Task: estimate the transition-state theory on r2SCAN+rVV10 result for the reaction Cl* + H* → HCl(g) (recombinative desorption) at two neighbouring top atoms (C-Cl and C-H) on 4H-SiC(000-1) with all other sites capped by H (0.98 nm² surface cell) (remark: this method missed its lab check on barriers; its electronic state is in doubt; the products lie above the transition state; the saddle may be that of another motion).
Answer: log10 of the rate constant of crossing the barrier in s⁻¹ (1100 °C) 3.8, log10 of the rate constant of crossing the barrier in s⁻¹ (1350 °C) 5.7 and log10 of the rate constant of crossing the barrier in s⁻¹ (1600 °C) 7.1

Task: estimate the ωB97X-D3(BJ) result for the vapor-phase oxidative addition (OA) step Ir(CH₂CHCH₂)(CO)₃ + SiH₂Cl₂ → Ir(CH₂CHCH₂)(SiH₂Cl)Cl(CO)₃.
Answer: Si-Cl distance (broken bond, in the product) 3.00 Å, Si-Cl Mayer bond order (broken bond, in the product) 0.13, Ir-Si distance (new bond in the product) 2.38 Å, Ir-Si Mayer bond order (new bond in the product) 0.73, Ir-Cl distance (new bond in the product) 2.38 Å and Ir-Cl Mayer bond order (new bond in the product) 0.71

Task: estimate the HSE06 on r2SCAN geometries result for an In atom (bonded to 5 O at 2.04 to 2.20 Å) in amorphous form of In₂O₃ (pristine structure from quench run 1) (remark: such values missed their lab check, which had only other elements; a learned potential made the glass).
Answer: quadrupole coupling C_Q of ¹¹⁵In -241 MHz

Task: estimate the r2SCAN ΔSCF on r2SCAN+rVV10 geometries result for a Cl atom (in Cl3Hf; bonded to Hf; one of 3 alike) of the adsorbed product of the step O-H* + HfCl4 → O-HfCl3* + HCl on trimethylsilylated α-cristobalite SiO₂(101) (2.4 OSiMe3/nm², 2.4 OH/nm²) (coverage 0.61 × 10¹⁴ cm⁻²) (remark: its lab check passed, but had no case like this; one of several forms of this termination; the product may have lower forms).
Answer: core-level Cl 2p3/2 binding energy (from the vacuum level of the adsorbate-free surface, calibrated to one measured line) 204.53 eV

Task: estimate the ωB97X-D3(BJ) result for gaseous PdOCl (name: chlorooxopalladium).
Answer: Hirshfeld charge on the Pd atom 0.70 e, Hirshfeld charge on the O atom -0.26 e, Hirshfeld charge on the Cl atom -0.44 e, Hirshfeld spin population on the Pd atom 1.52, Hirshfeld spin population on the O atom 1.32 and Hirshfeld spin population on the Cl atom 0.16

Q: What does DFT-r2SCAN give for an H atom (neighbours Ga at 1.70 Å (which has 4 O), Zn at 1.85 Å (4 O); nearest O at 2.45 and 2.52 Å) at an O vacancy holding one H (charge -1; as H on metal; the missing O was bonded to 3 Ga and 1 Zn; nearest metals Ga at 2.0 Å, Ga at 2.2 Å, Ga at 2.4 Å, Zn at 2.4 Å and Ga at 3.0 Å) in amorphous In-Ga-Zn oxide (In:Ga:Zn = 1:3:2) (remark: such values missed their lab check, which had only other elements; a learned potential made the glass; it may ionize in a larger cell; metals trap two of the electrons, and in HSE06 such forms are almost never as stable as charge +1; includes a lasting rearrangement of the glass)?
A: The quadrupole coupling C_Q of ²H is 0.040 MHz and the field-gradient asymmetry η is 0.80.

Task: estimate the DFT-r2SCAN result for interstitial H in amorphous In-Ga-Zn-O with an In:Ga:Zn atomic ratio of 1:2:1 (q = -1, O–H group with O–Zn = 2.02 Å, O–In = 2.22, 2.28 Å, H···O = 1.75 Å to the next O) (remark: a learned potential made the glass; this method's wavenumbers just missed their lab check).
Answer: harmonic O-H stretch wavenumber 3245 cm-1, O-H bond length 0.989 Å and Bader charge of H 0.61 e

Q: What does transition-state theory on r2SCAN+rVV10 give for H2 adsorbed on β-Si3N4(0001) with 6.0 OH and 6.0 NH per nm², carrying the product of O-H* + MoF6 → O-MoF5* + HF (1.50 nm² supercell) (remark: not checked against measurements; the slab has a lower form)?
A: The log10 of the prefactor of molecular desorption in s⁻¹ (250 °C) is 12.6, the log10 of the rate constant of molecular desorption in s⁻¹ (250 °C) is 12.9, the log10 of the rate constant of molecular desorption in s⁻¹ (350 °C) is 12.9 and the log10 of the rate constant of molecular desorption in s⁻¹ (450 °C) is 12.8.

Task: estimate the DFT-PBEsol result for As substituting for Si at the Σ3 (112)[1-10] symmetric tilt boundary in fluorite CoSi₂ (Γ = 1/1.04 atoms/nm²) (remark: not checked against measurements; the fracture surfaces are metastable).
Answer: Rice-Wang change in the work of separation per solute atom (negative if embrittling) (solute at its most stable site on either fracture surface) -1.12 eV

Q: What does r2SCAN+rVV10//rev-vdW-DF2 give for the reaction CH2OH* → HCHO* + H* on Si-terminated Mo3Si(110) (remark: not checked against measurements)?
A: The reaction energy (each species adsorbed separately) is 0.17 eV.

Q: What does optB88-vdW//rev-vdW-DF2 give for c-[C(CH(CH₃)₂)CHCHC(CH₃)(O)CHCH] adsorbed on Ru(10-15) (remark: the same calculation in rev-vdW-DF2 missed its lab check)?
A: The formation energy (against CH4(g), H2O(g) and H2(g)) is 6.33 eV.

Task: estimate the ωB97M-V/SMD//B3LYP-D4 result for the first transition state in the aqueous cleavage of the Si-H bond of Si(GeH3)2(OH)-H (a cluster model of SiGe) by HF2⁻ (3 further explicit waters, etchant at 1 mol/L, associative path; at this point: Si-F forms).
Answer: Si-H Wiberg bond order (bond to the leaving group) 0.87, intrinsic atomic orbital charge on the central Si 0.90 e, intrinsic atomic orbital charge on the leaving H -0.19 e and Si-F Wiberg bond order (forming bond) 0.21